First-principles data

amorphous InGaZnO4 quenched at 270 K/ps, Ga atom (bonded to 5 O; to 4 O without the defect; 3.98 Å from the defect) at an O vacancy holding one H (charge -1; as H on metal; the missing O was bonded to 1 In and 3 Zn; nearest metals In at 1.6 Å, In at 1.8 Å, Zn at 2.0 Å, Zn at 3.6 Å and In at 3.9 Å) by LAK on r2SCAN geometries (remark: such values missed their lab check; a learned potential made the glass; metals trap two of the electrons, and in HSE06 such forms are almost never as stable as charge +1; includes a lasting rearrangement of the glass; the sign means little, as η is near 1) => ⁷¹Ga quadrupolar coupling constant C_Q 19.9 MHz